First-principles data

According to r²SCAN, YAl3N4 (yttrium aluminum nitride) (space group Pmc2_1) has a mass per unit volume of 3.92 g cm⁻³, a signed distance to the hull of all other phases (positive above) of 137 meV atom⁻¹ and a cohesive energy E_c of 5.83 eV/atom.
According to r²SCAN, Mn4Pd9In3 (space group I4/mmm) has a mass per unit volume of 9.94 g cm⁻³, a cohesive energy E_c of 4.09 eV/atom and a DOS at the Fermi level of 0.352 per eV per atom.
According to r2SCAN+rVV10, Li3Sr8Cu2Si4I2Cl3 (space group R-3m) has a mass per unit volume of 3.72 g cm⁻³ and a cohesive energy E_c of 3.64 eV/atom.
According to r²SCAN, GeSiO4 (space group C2) has a mass per unit volume of 3.49 g cm⁻³, a signed distance to the hull of all other phases (positive above) of 46 meV atom⁻¹ and a cohesive energy E_c of 5.69 eV/atom.